First-principles data

[GW (G0W0@r2SCAN)] AgP2 (P21/c, no. 14): calculated energy gap = 1.05 eV
[TASK] TaMo3S4Se2Te2 (P3m1, no. 156): calculated energy gap = 0.00 eV
[HSE12] LiIrS2 (P-3m1, no. 164): calculated energy gap = 2.54 eV
[r2SCANh] GaAl2B2N5 (R3m, no. 160): calculated energy gap = 3.75 eV